Calculated properties

## rutile HfO$_{2}$ (100) surface, 9.6 Å thick
HSE06@PBE results
electron affinity χ: 2.84 eV
observed: HfO2 (phase not stated): electron affinity = 2.7 eV